First-principles data

Formula & Case & Functional & Remark & Result \\
\hline
Ta(CH$_{3}$OH)(CH$_{3}$O)$_{2}$(NH$_{2}$)* dissociation into Ta(CH$_{3}$O)$_{2}$(NH$_{2}$)* + CH$_{3}$OH* on the nitrogen-terminated (10$\bar{1}$1) surface of ε-TaN & - & RPBE//rev-vdW-DF2 & this method puts whole depositions too far uphill & energy change of the surface reaction, each species adsorbed on its own -1.04 eV \\
Ti(0001) surface, no adsorbates or surface termination groups & reaction H2 → H* + H* (dissociative adsorption), 1.19 nm² supercell & rev-vdW-DF2//r²SCAN+rVV10 & not checked against measurements; its electronic state is in doubt; r2SCAN+rVV10's magnetism here may be an artefact & energy change on going from the separated reactants to the product -2.03 eV; reaction energy relative to the separated reactants, product at the best site found -2.18 eV \\
the reaction cyclo[CCCH2CHCHCHCHCH]* → cyclo[CCCH2CHCCHCHCH]* + H* on Rh(100) & - & r²SCAN+rVV10//rev-vdW-DF2 & not checked against measurements & energy change of the surface reaction, each species adsorbed on its own -0.04 eV \\
H-elimination step cyclo[CCHCHCHCH]* → cyclo[CCCHCHCH]* + H* on a HfN(100) slab with Hf/N termination & - & r²SCAN+rVV10//rev-vdW-DF2 & not checked against measurements & energy change of the surface reaction, each species adsorbed on its own 0.43 eV \\
fluorine-passivated β-Ga$_{2}$O$_{3}$(010) with 11.6 fluorine atoms per nm² & ligand transfer F* + AlCl(CH3)2 → CH3* + AlFCl(CH3), which hands CH3 to a top Ga atom (originally bonded to 3 F and 2 O; already with 1 CH3 in place of as many F), 1.37 nm² supercell & HSE06-D3(BJ)//r²SCAN+rVV10 & not checked against measurements; the ligand ends on another atom; the surface is metastable, as it has a lower form & energy change from the most tightly bound state found to the separated products 2.01 eV \\
surface reaction NH* + O* → OH* + N* on the Al-terminated NiAl(100) surface & - & RPBE//rev-vdW-DF2 & not checked against measurements & energy change of the surface reaction, each species adsorbed on its own 0.26 eV \\
β-Si$_{3}$N$_{4}$(0001) with NH$_{2}$ at 6.0 × 10¹⁴ cm⁻² and NH at 6.0 × 10¹⁴ cm⁻² & reaction N-H* + N-Ga(NH2)2* → (N)2Ga(NH2)* + NH3 (condensation; following N-H* + GaMe3 → N-GaMe2* + CH4 and then N-GaMe2* + NH3 → N-GaMe(NH2)* + CH4 and then N-GaMe(NH2)* + NH3 → N-Ga(NH2)2* + CH4; the grafted Ga is bonded to one N and one NH2 of the surface), cell area 1.50 nm² & r²SCAN+rVV10 & not checked against measurements & energy of the separated products relative to the initial state 1.02 eV; ΔE (reaction, separated products, best site found) 0.49 eV; reaction energy to the bound products, pre-desorption 0.14 eV; desorption energy of the gas-phase product 0.88 eV \\
the reaction CH3CHCH2* → CH2CHCH2* + H* on N/Ti-terminated TiN(100) & - & rev-vdW-DF2 & not checked against measurements & energy change of the surface reaction, each species adsorbed on its own 0.42 eV \\
reaction Ti(CH3)2Cp2* → Ti(cyclo[CCHCHCHCH])(CH3)2(Cp)* + H* on Si/Ti-terminated C54-TiSi2(131) (axes a < b < c) & - & r²SCAN+rVV10//rev-vdW-DF2 & this method puts whole depositions too far uphill; an adsorbate's ring lies on the surface, and has nearly left its metal & energy change of the surface reaction, each species adsorbed on its own 0.06 eV \\
reaction Al(N(CH3)2)(iPr-amd)* → Al(iPr-amd)* + N(CH3)2* on Al/Cu-terminated η2-CuAl(001) (axes b < c < a) & iPr-amd: N,N'-diisopropylacetamidinate & optB88-vdW//rev-vdW-DF2 & this method puts whole depositions too far uphill & energy change of the surface reaction, each species adsorbed on its own 0.46 eV \\
step in which adsorbed PtF$_{2}$ and adsorbed H react to give adsorbed PtF and adsorbed HF on Pt(111) & - & r²SCAN+rVV10//rev-vdW-DF2 & this method puts whole depositions too far uphill & energy change of the surface reaction, each species adsorbed on its own -0.17 eV \\
reaction ZrCpCl2* → ZrCl2* + (Cp)* on Al-terminated D023-ZrAl3(110) & - & r²SCAN+rVV10//rev-vdW-DF2 & this method puts whole depositions too far uphill & energy change of the surface reaction, each species adsorbed on its own 0.90 eV \\
dissociation of adsorbed O$_{2}$ into 2 O adatoms on Ir(211) at a Cp coverage of 1.6 nm⁻² & supercell area of 1.82 nm² & rev-vdW-DF2 & not checked against measurements & energy change of the surface reaction, each species adsorbed on its own -2.61 eV \\
reaction Co(tmeda)Cl2* → Co(CH3N(CH3)CH2CHN(CH3)CH3)Cl2* + H* on Co(0001) & tmeda: tetramethylethylenediamine & RPBE//rev-vdW-DF2 & this method puts whole depositions too far uphill; a bond is so stretched that an adsorbate may be little more than its pieces & energy change of the surface reaction, each species adsorbed on its own 1.41 eV \\
the reaction Ni(CH2CHCH2)2* → Ni(CH2CHCH2)* + CH2CHCH2* on Ni-terminated δ-Ni2Si(100) (axes b < a < c) & - & RPBE//rev-vdW-DF2 & this method puts whole depositions too far uphill & energy change of the surface reaction, each species adsorbed on its own -0.48 eV \\
As$_{2}$Se$_{3}$ (amorphous) & reaction As-Se + HCl → As-Cl + H-Se of one molecule with one As-Se bond, one typical bond, r = 2.41 Å, θ(As–Se–As) = 93°, nearest neighbors of attacked As: 3 Se, of leaving Se: 2 As & r²SCAN+rVV10 & this method missed its lab check on reaction energies; a learned potential made the glass & overall reaction energy from the free gas molecule and guest-free glass to the product (negative if downhill) 0.40 eV \\
bond-breaking step that turns adsorbed CH$_{3}$CNCH$_{2}$ into adsorbed CH$_{3}$CNCH plus hydrogen adatom on Co/Si-terminated CoSi$_{2}$(110) & - & RPBE//rev-vdW-DF2 & not checked against measurements & energy change of the surface reaction, each species adsorbed on its own 0.40 eV \\
N$_{2}$O* → N$_{2}$* + O* on ethylbenzene-precovered Mo(110) (1.7 molecules/nm²) & 1.75 nm² cell, PhEt: ethylbenzene & r²SCAN+rVV10//rev-vdW-DF2 & not checked against measurements; it may split as it lands; the search may have missed a lower arrangement of the layer & energy change of the surface reaction, each species adsorbed on its own -3.46 eV \\
Si(100)-(2×1):F with one F per dimer atom & etch step (*Ge)(*Si)(*SiF)SiF + F(g) → (*Ge)(*SiF)SiF2 + *Si• (F• breaking the Si-Si back bond; Ge in place of one of the site's Si neighbours), cell area 1.18 nm² & r²SCAN+rVV10 & not checked against measurements & E$_{rxn}$ (product minus isolated reactants) -3.74 eV \\
decomposition of adsorbed Ru(PF$_{3}$)$_{3}$ to adsorbed Ru(PF$_{3}$)$_{2}$ and adsorbed PF$_{3}$ on Al/Ru-terminated RuAl(110) & - & RPBE//rev-vdW-DF2 & this method puts whole depositions too far uphill; a pose with a barely broken bond is lower & energy change of the surface reaction, each species adsorbed on its own -0.74 eV \\
the reaction NiCl2* + Si(CH3)3* → NiCl* + SiCl(CH3)3* on Ni(111) & - & RPBE//rev-vdW-DF2 & this method puts whole depositions too far uphill & energy change of the surface reaction, each species adsorbed on its own 0.30 eV \\
HCHO(ads) → HCO(ads) + H(ads) on Ru(0001) with 2.9 nm⁻² of preadsorbed trimethylenemethane & 1.02 nm² cell, tmm: trimethylenemethane & RPBE//rev-vdW-DF2 & not checked against measurements; an adsorbed state may be short-lived & energy change of the surface reaction, each species adsorbed on its own -0.21 eV \\
Hf$_{2}$Si$_{2}$O$_{5}$N$_{2}$ (amorphous) & reaction Hf-N + HCl → Hf-Cl + H-N of one molecule with one Hf-N bond, search over bonds of this kind, lowest result & rev-vdW-DF2 on r²SCAN+rVV10 geometries & the same calculation in r2SCAN+rVV10 missed its lab check on reaction energies; a learned potential made the glass; the search is unsure in glasses with a metal; the attacked bond doesn't fully break & overall reaction energy from the free gas molecule and guest-free glass to the product (negative if downhill) -1.22 eV \\
hydroxylated α-Al$_{2}$O$_{3}$(0001), with 15.3 bridging OH per nm² & reaction O-H* + O-Ta(NMe2)4* → (O)2Ta(NMe2)3* + HNMe2 (later ligand exchange; following O-H* + Ta(NMe2)5 → O-Ta(NMe2)4* + HNMe2; the grafted Ta is bonded to one O of the surface), cell area 1.37 nm² & rev-vdW-DF2//r²SCAN+rVV10 & not checked against measurements & energy of the separated products relative to the initial state -0.44 eV; ΔE (reaction, separated products, best site found) -0.69 eV; reaction energy to the bound products, pre-desorption -0.73 eV; desorption energy of the gas-phase product 0.28 eV \\